First-principles data

Rh2Ge3O9 (C2/c, no. 15) by r2SCAN => volume 9.9 Å³ per atom